Simulation summary

- ZrAgSi2 in No. 129: PBEsol bulk modulus K 132 GPa
- Zr4FeCu3 in No. 47: MACE-MPA-0 (machine-learned potential) bulk modulus K 116 GPa
- Cs2NaInBr6 in No. 225: PET-MAD-S 1.6+D3(BJ) (machine-learned potential) bulk modulus K 20 GPa
- V5Se4 in I4/m: CHGNet 0.3.0 (machine-learned potential) bulk modulus K 65 GPa
- ordered RbCd0.5Zn0.5F3 in No. 225: optB88-vdW (remark: doubtful: the differences between the cells may be largely numerical noise or rounding) bulk modulus K 76 GPa
- Ni2SiSe4 in No. 227: PET-OMat-S (machine-learned potential) bulk modulus K 78 GPa
- Mg2SiS4 in P-3m1: MACE-MPA-0 (machine-learned potential) bulk modulus K 53 GPa
- Hf4MnFe3 in No. 123: PET-OMat-S (machine-learned potential) bulk modulus K 166 GPa
- Hf3NiN in Cmcm: PBEsol bulk modulus K 186 GPa
- Mn4Co3Pt in No. 123: LDA bulk modulus K 212 GPa
- Ta3MoC4 in R-3m: r2SCAN bulk modulus K 339 GPa
- PuTl3 in No. 221: LDA bulk modulus K 66 GPa
- Au4Cu3 in Immm: PBEsol bulk modulus K 171 GPa
- In2Al3N4Sb in Imm2: PET-OMat-S (machine-learned potential) bulk modulus K 110 GPa
- In4TeSeS2 in P1: MACE-MPA-0+D3(BJ) (machine-learned potential) bulk modulus K 26 GPa
- Mo4Ag3 in No. 69: MACE-MPA-0 (machine-learned potential) bulk modulus K 174 GPa
- Cr2NiZn in No. 123: PBEsol bulk modulus K 167 GPa
- SrCoAl2 in No. 63: PBEsol bulk modulus K 59 GPa
- Ni7Cu2 in No. 189: EAM (force field) bulk modulus K 128 GPa
- Fe5Co3 in No. 139: EAM (force field) bulk modulus K 184 GPa
- Sc4PtAu2Ga in No. 166, lattice fixed to that of Sc4PtCu2Ga: r2SCAN bulk modulus K 153 GPa
- AuRhS2 in No. 13: r2SCAN bulk modulus K 115 GPa
- Hf4MoIr3 in No. 139: PBEsol bulk modulus K 217 GPa
- Fe5GaGe2 in No. 139: LDA bulk modulus K 249 GPa
- Nb2TaAl in P4/mmm: WC bulk modulus K 173 GPa
- Ba2Zr2S5 in No. 123: SevenNet-0 (machine-learned potential) bulk modulus K 58 GPa
- MgWMn2B4 in No. 47, lattice fixed to that of MgCrMn2B4: r2SCAN bulk modulus K 271 GPa
- NbPd6Cu in No. 38: PET-OMat-S (machine-learned potential) bulk modulus K 165 GPa
- InAl4P4Sb in R3m: PET-OMAD-S (machine-learned potential) bulk modulus K 71 GPa
- AlB6As7 in No. 146: GFN1-xTB (tight binding) bulk modulus K 137 GPa
- Au4Ag3 in No. 71: EAM (force field) bulk modulus K 143 GPa
- MnAl2SnO6 in No. 146: rigid-ion Morse (force field) bulk modulus K 180 GPa